First-principles data

| Crystal | Case | Method | Remark | ΔG_RC relative to isolated reactants (T = 25 °C) [kJ/mol] | Relative Gibbs energy of TS1 (Si-O bond forming and H transfer, 25 °C, separated reactants taken as zero) [kJ/mol] | Gibbs free energy of the intermediate (adduct) relative to the separated reactants at 25 °C [kJ/mol] | Gibbs free energy ΔG at 25 °C of the second transition state, in which the Si–O bond breaks and H is transferred, referenced to infinitely separated reactants [kJ/mol] | Gibbs free energy of the product complex relative to the separated reactants at 25 °C [kJ/mol] |
|---|---|---|---|---|---|---|---|---|
| cleavage of the Si–O bond by aqueous OH⁻ in the SiF3-OSi(OH)3 cluster model of SiO2 | no further explicit solvent waters, etchant at 1 M, associative pathway | ωB97M-V/C-PCM//B3LYP-D4 | this method missed its lab check; with so few waters the separated reactants lie too high, so the etchant seems too reactive | -84.2 | -80.6 | -163.5 | -72.2 | -118.3 |